First-principles data

We ran hybrid DFT (HSE06) on an Ag dopant on a Mg site in MgO (charge 0, spin 1/2, about D4h symmetry, nucleus: Mg with 6 O at 1.99 to 2.12 Å, 4.25 Å from the atom with the most spin, mean of 4 alike) (remark: the isotropic part lacks core polarization) and found that its A_iso(²⁵Mg) is -0.71 MHz and its axial component b of the ²⁵Mg hyperfine tensor (A_∥ = A_iso + 2b) is -0.18 MHz.